Calculated properties

ZnTe [F-43m], Ir on Zn's site | DD-RSH-CAM (remark: spin-orbit coupling matters here, and is left out; less sure for a partly filled d or f shell; a charge may not be stable) | (2+/+) double donor level above the valence band 0.06 eV | (2+/+) double donor level below the conduction band 2.75 eV | (-/2-) double acceptor level above the valence band 2.69 eV | (-/2-) double acceptor level below the conduction band 0.12 eV
ordered In0.5Al0.5P [P-4m2], aluminum-site tungsten | G0W0 from r²SCAN + r²SCAN relaxation energies (remark: spin-orbit coupling matters here, and is left out; less sure for a partly filled d or f shell; not converged with the cell's size; not checked against measurements) | (0/-) acceptor level above the valence band 2.00 eV
4H-silicon carbide [P63mc], complex formed by carbon-site oxygen and silicon-site magnesium, lowest-energy configuration for each charge state | r2SCAN (remark: not checked against measurements) | (+/0) donor level above the valence band 0.14 eV | shift per unit pressure of the (+1/0) defect level measured from the valence band edge, ET − EV 0 meV/GPa | pressure dependence of the (+1/0) level depth below EC, d(EC − ET)/dP 2 meV/GPa
hafnium orthosilicate [I41/amd], complex formed by silicon-site phosphorus and silicon-site aluminum, lowest-energy configuration for each charge state | HSEsol (remark: not checked against measurements) | (+/0) donor level above the valence band 0.36 eV | shift per unit pressure of the (+1/0) defect level measured from the valence band edge, ET − EV -4 meV/GPa | pressure dependence of the (+1/0) level depth below EC, d(EC − ET)/dP 26 meV/GPa